{"compound": "triclinic FrCo(SO₄)₂", "space_group": "No. 2", "method": "r2SCAN+U", "electron density-of-states effective mass [m0]": 24, "conduction band effective density of states N_c at 300 K [cm^-3]": 3e+21, "separation between the lowest conduction band and the next one of the same spin [eV]": 0.16, "valence-band hole effective mass [m0]": 7.3, "hole DOS effective mass [m0]": 9.9, "effective DOS N_v (T = 300 K) [cm^-3]": 7.9e+20}
{"compound": "TlSeO4", "space_group": "R-3", "method": "r²SCAN", "electron density-of-states effective mass [m0]": 0.73, "conduction band effective density of states N_c at 300 K [cm^-3]": 1.6e+19, "splitting between the lowest and second-lowest conduction bands [eV]": 2.42, "valence-band hole effective mass [m0]": 7.1, "hole DOS effective mass [m0]": 19, "effective DOS N_v (T = 300 K) [cm^-3]": 2.1e+21}
{"compound": "orthorhombic Cs₂NpO₄(O₂)", "space_group": "No. 71", "method": "r²SCAN", "electron density-of-states effective mass [m0]": 26, "conduction band effective density of states N_c at 300 K [cm^-3]": 3.4e+21, "separation between the lowest conduction band and the next one of the same spin [eV]": 0.47, "valence-band hole effective mass [m0]": 35, "hole DOS effective mass [m0]": 16, "effective DOS N_v (T = 300 K) [cm^-3]": 1.6e+21}
{"compound": "BiAlO3", "space_group": "R-3c", "method": "r²SCAN", "electron density-of-states effective mass [m0]": 1.0, "conduction band effective density of states N_c at 300 K [cm^-3]": 2.7e+19, "splitting between the lowest and second-lowest conduction bands [eV]": 1.19, "valence-band hole effective mass [m0]": 1.1, "hole DOS effective mass [m0]": 3.6, "effective DOS N_v (T = 300 K) [cm^-3]": 1.7e+20}
{"compound": "triclinic Os₂NBr₈", "space_group": "No. 2", "method": "r2SCAN+rVV10", "electron density-of-states effective mass [m0]": 5.8, "conduction band effective density of states N_c at 300 K [cm^-3]": 3.5e+20, "separation between the lowest conduction band and the next one of the same spin [eV]": 0.21, "valence-band hole effective mass [m0]": 2.4, "hole DOS effective mass [m0]": 3.2, "effective DOS N_v (T = 300 K) [cm^-3]": 1.4e+20}
{"compound": "TlCuBr5", "space_group": "C2/c", "method": "r2SCAN+rVV10", "electron density-of-states effective mass [m0]": 0.95, "conduction band effective density of states N_c at 300 K [cm^-3]": 2.3e+19, "separation between the lowest conduction band and the next one of the same spin [eV]": 1.50, "valence-band hole effective mass [m0]": 0.77, "hole DOS effective mass [m0]": 2.4, "effective DOS N_v (T = 300 K) [cm^-3]": 9.1e+19}
{"compound": "Sr2GeP2", "space_group": "P21/c", "method": "r2SCAN+rVV10", "electron density-of-states effective mass [m0]": 1.5, "conduction band effective density of states N_c at 300 K [cm^-3]": 4.4e+19, "splitting between the lowest and second-lowest conduction bands [eV]": 0.15, "valence-band hole effective mass [m0]": 1.2, "hole DOS effective mass [m0]": 1.8, "effective DOS N_v (T = 300 K) [cm^-3]": 6e+19}
{"compound": "orthorhombic FrCeCuS₃", "space_group": "No. 63", "method": "r2SCAN+rVV10", "electron density-of-states effective mass [m0]": 16, "conduction band effective density of states N_c at 300 K [cm^-3]": 1.7e+21, "splitting between the lowest and second-lowest conduction bands [eV]": 0.00, "valence-band hole effective mass [m0]": 2.0, "hole DOS effective mass [m0]": 2.4, "effective DOS N_v (T = 300 K) [cm^-3]": 9.4e+19}
{"compound": "RbKIn2Br4", "space_group": "P2/m", "method": "r2SCAN+rVV10", "electron density-of-states effective mass [m0]": 0.46, "conduction band effective density of states N_c at 300 K [cm^-3]": 7.7e+18, "splitting between the lowest and second-lowest conduction bands [eV]": 0.61, "valence-band hole effective mass [m0]": 4.3, "hole DOS effective mass [m0]": 6.4, "effective DOS N_v (T = 300 K) [cm^-3]": 4.1e+20}
{"compound": "monoclinic Pb₇Bi₄Se₁₃", "space_group": "No. 12", "method": "r2SCAN+rVV10", "electron density-of-states effective mass [m0]": 0.33, "conduction band effective density of states N_c at 300 K [cm^-3]": 4.8e+18, "splitting between the lowest and second-lowest conduction bands [eV]": 0.11, "valence-band hole effective mass [m0]": 0.71, "hole DOS effective mass [m0]": 0.85, "effective DOS N_v (T = 300 K) [cm^-3]": 2e+19}
{"compound": "monoclinic C₁₃H₁₀BrNO", "space_group": "No. 4", "method": "r2SCAN+rVV10", "electron density-of-states effective mass [m0]": 4.6, "conduction band effective density of states N_c at 300 K [cm^-3]": 2.5e+20, "splitting between the lowest and second-lowest conduction bands [eV]": 0.00, "valence-band hole effective mass [m0]": 4.2, "hole DOS effective mass [m0]": 9.2, "effective DOS N_v (T = 300 K) [cm^-3]": 7e+20}
{"compound": "triclinic C₅H₉CuNO₅", "space_group": "No. 2", "method": "r2SCAN+rVV10", "electron density-of-states effective mass [m0]": 14, "conduction band effective density of states N_c at 300 K [cm^-3]": 1.4e+21, "separation between the lowest conduction band and the next one of the same spin [eV]": 2.58, "hole DOS effective mass [m0]": 21, "effective DOS N_v (T = 300 K) [cm^-3]": 2.4e+21, "energy separation to the next valence band of the same spin [eV]": 0.36}
{"compound": "tetragonal strontium hafnium oxide", "space_group": "No. 99", "method": "r²SCAN", "electron density-of-states effective mass [m0]": 1.0, "conduction band effective density of states N_c at 300 K [cm^-3]": 2.6e+19, "splitting between the lowest and second-lowest conduction bands [eV]": 0.02, "valence-band hole effective mass [m0]": 2.0, "hole DOS effective mass [m0]": 5.7, "effective DOS N_v (T = 300 K) [cm^-3]": 3.4e+20}
{"compound": "Y2MgVO6", "space_group": "R-3", "method": "r2SCAN+U", "electron density-of-states effective mass [m0]": 7.8, "conduction band effective density of states N_c at 300 K [cm^-3]": 5.5e+20, "separation between the lowest conduction band and the next one of the same spin [eV]": 0.00, "energy of the opposite-spin conduction band minimum above the CBM [eV]": 0.72, "valence-band hole effective mass [m0]": 8.8, "hole DOS effective mass [m0]": 12}
{"compound": "K3NiF6", "space_group": "I4/m", "method": "r2SCAN+U", "electron density-of-states effective mass [m0]": 13, "conduction band effective density of states N_c at 300 K [cm^-3]": 1.2e+21, "separation between the lowest conduction band and the next one of the same spin [eV]": 1.46, "valence-band hole effective mass [m0]": 4.5, "hole DOS effective mass [m0]": 10, "effective DOS N_v (T = 300 K) [cm^-3]": 8.4e+20}
{"compound": "SrCrF6", "space_group": "Fm-3m", "method": "r2SCAN+U", "electron density-of-states effective mass [m0]": 5.4, "conduction band effective density of states N_c at 300 K [cm^-3]": 3.1e+20, "separation between the lowest conduction band and the next one of the same spin [eV]": 2.79, "energy of the opposite-spin conduction band minimum above the CBM [eV]": 1.50, "valence-band hole effective mass [m0]": 17, "hole DOS effective mass [m0]": 14}